Computed values

3C-silicon carbide (F-43m), Mg replacing Si, 3C polytype, charge +1, spin 3/2, about Td symmetry, nucleus: Si with 4 C at 1.86 to 1.89 Å, 1.86 Å from the atom with the most spin, mean of 12 alike; HSE (remark: the isotropic part lacks core polarization); smallest-magnitude principal value of the ²⁹Si hyperfine tensor: 7.80 MHz; ²⁹Si hyperfine parameter A2 (principal values ordered by magnitude): 8.80 MHz; largest-magnitude principal component of A(²⁹Si): 9.18 MHz
diamond cubic silicon (Fd-3m), interstitial Mg, charge +1, spin 1/2, about Td symmetry, nucleus: Si with 4 Si at 2.35 to 2.36 Å, 7.09 Å from the atom with the most spin, mean of 12 alike; HSE (remark: probably depends on the cell's size; sensitive to the k-mesh; the isotropic part lacks core polarization); smallest-magnitude principal value of the ²⁹Si hyperfine tensor: -1.91 MHz; ²⁹Si hyperfine parameter A2 (principal values ordered by magnitude): -2.04 MHz; largest-magnitude principal component of A(²⁹Si): -2.71 MHz